DFT results

| crystal | system | method | remark | energy to press the molecule through the layer, relative to the gas [eV] |
|---|---|---|---|---|
| Si2H6 adsorbed on Si-terminated Mo3Si(110) precovered with 7.4 Br per nm² | slab area 1.35 × 10⁻¹⁴ cm² per cell | r2SCAN+rVV10//rev-vdW-DF2 | a rough estimate, and no saddle; the path's top lies elsewhere | 0.62 |
| H2(ads) on Ir(111) with an initial acetylacetonate coverage of 3.1 per nm² | 1.61 nm² cell, acac: acetylacetonate | rev-vdW-DF2 | the layer has a lower arrangement that the search missed; the search may have missed a lower arrangement of the layer; a rough estimate, and no saddle | 0.18 |
| SiH4 adsorbed on Mo(321) precovered with 10.8 F per nm² | 1.11 nm² cell | rev-vdW-DF2 | a rough estimate, and no saddle; the path's top lies elsewhere | 0.33 |
| Ni(acac)2 adsorbed on Al/Ni-terminated NiAl(110) precovered with 7.3 CH3 per nm² | 1.64 nm² cell, acac: acetylacetonate | rev-vdW-DF2 | a rough estimate, and no saddle | 0.18 |